{"compound": "InF3(01-12)", "system": "ligand transfer F* + BBr3 → Br* + BFBr2, which hands Br to a top In atom (originally bonded to 6 F), 1.17 nm² cell", "method": "r2SCAN+rVV10", "remark": "this method missed its lab check on barriers; a more strongly bound state lies off this path; includes a rearrangement after desorption; no saddle was found", "highest overall barrier between any state and a later state, with the desorption step counted [eV]": 0.43}